Computed values

* tetragonal Ti<sub>2</sub>Ni<sub>4</sub>SnGa [P4/mmm]: PET-OMat-S (machine-learned potential) ΔE<sub>f</sub> -0.34 eV/atom
* monoclinic TaNb<sub>2</sub>Ru<sub>8</sub>Co [Cm], biaxially strained by -1% in the (001) plane: DFT (r2SCAN) a-axis lattice constant 9.334 angstrom, b lattice parameter 5.396 angstrom, lattice parameter c 6.713 angstrom, crystal density 12.12 g/cc, ⟨d<sub>NN</sub>⟩ 2.683 angstrom, shortest Ru–X distance (X in the first shell) 2.669 angstrom